First-principles data

1. hydroxylated monoclinic HfO2(-111), with 2.3 terminal OH and 2.3 bridging OH per nm², reaction MoF6 → MoF5* + F*, 1.31 nm² cell, gas at 10 Pa: transition-state theory on r2SCAN+rVV10 (remark: this method missed its lab check on sticking probabilities; a higher saddle may lie on the way; an unconfirmed saddle; from a constrained structure, not a true saddle; includes a rearrangement of the surface; other bonds change too; the adsorbed and transition states count from slightly different forms of the surface; the adsorbed molecule has a nearly broken bond) log10 of the attempt frequency for reaction from the adsorbed state in s⁻¹ at 250 °C 13.3, log10(k/s⁻¹) from the adsorbed state at 250 °C 4.3